Calculated properties

At the r2SCAN level, a neutral Si-on-Co antisite in Co2NiSi6 in I4/mmm (45-atom cell, from the pure elements) shows a formation energy of 2.97 eV.
According to WC, the (001) facet of B20 MnSi in P2_13 (t_film = 4.5 Å) (remark: doubtful: it includes the strain energy of another functional's geometry) has a surface energy of 2.37 J/m2.
According to r2SCAN, the (100) facet of Nb2CN in Imm2 (t_film = 4.5 Å) (remark: doubtful: it includes the strain energy of another functional's geometry) has a surface energy of 2.91 J/m2.
At the PBEsol level, a neutral Ge-on-Si antisite (next to 4 Si) in GeSi3 in R3m (64 atoms per supercell) shows a mean outward shift of the defect site's first shell of neighbours of 0.038 Å and a largest shift of a host atom of 0.039 Å.